Simulation summary

Calculations on LaGa2Bi in P4/mmm with r²SCAN+rVV10 yield an electrons per atom (filled shells, Ga 4p) of 1.7, a band centre from the Fermi level (filled shells, Ga 4p) of -2.51 eV, an electrons per atom (filled shells, Bi 6s) of 1.6, a band centre from the Fermi level (filled shells, Bi 6s) of -10.97 eV, an electrons per atom (filled shells, Bi 6p) of 3.0 and a band centre from the Fermi level (filled shells, Bi 6p) of -2.83 eV. Calculations on LaRh₆Sn₄ in P-6m2 with DFT (r2SCAN) yield a states at Fermi level with spin-orbit coupling of 0.38 per eV per atom. With r²SCAN+rVV10, we obtain for C₉H₆N₆ in P-1 a mean electron effective mass of 4.70 electron masses. Calculations on FrRb₃Na₂Bi₂ in P3m1 with r²SCAN+rVV10 yield a formation energy of -0.49 eV per atom. Calculations on Tl4SiS4 in Cc with r²SCAN+rVV10 yield a shear modulus of 8.1 GPa, a Young's modulus of 21.7 GPa, a Poisson ratio of 0.34, a density of 6.67 g/cm³, a hydrostatic bulk modulus of 22.5 GPa and a universal anisotropy index of 0.92. Experimentally, Tl4SiS4 (monoclinic) has a density of 6.59 g/cm³ (calculated from lattice parameters, X-ray). Calculations on KCuP3O9 in P1 with DFT (r2SCAN) yield a formation energy of -2.15 eV per atom. Calculations on MnPt2Cu in P4/mmm with DFT (r2SCAN) yield a reflectance (450 nm) of 60 %, a reflectance (550 nm) of 56 %, a reflectance (633 nm) of 56 % and a reflectance (650 nm) of 56 %. Calculations on Fr₄VS₄ in P4₂/nmc with r²SCAN+rVV10 yield an electron mass (in the ab plane) of 2.9 m_e and an electron mass (along c) of 5.5 m_e.